## Ge4 Hf2 Sc1 Se12 V1 (P312)
r2SCAN+rVV10 results
calculated band gap: 0.00 eV

## Co1 Fe1 N2(2 0 1) slab (P-4m2)
DFT-r2SCAN results
E_surf: 1.39 J m-2

## CsNdIr4Si4 (P4mm), (001) surface
DFT-r2SCAN results
E_surf: 0.31 J m-2

## Co4 Ni3 Sn7 (P6/mmm)
DFT-r2SCAN results
average volume per atom: 16.8 A^3/atom

## B2 YIr (Pm-3m), (110) surface
DFT-r2SCAN results
E_surf: 1.54 J m-2

## Mg3 Mo2 O9 (Pnma)
DFT-r2SCAN results
density ρ: 3.44 g/cm3
energy relative to competing phases: 25 meV atom⁻¹
cohesive energy: 5.53 eV per atom

## Hg2 Ni1 Pt2 (I4/mmm)
DFT-r2SCAN results
magnetic moment per atom: 0.00 μ_B/atom

## Ba2Ta2O7 (Cmcm), (010) surface
r2SCAN+rVV10 results
ionization potential (IP): 7.21 eV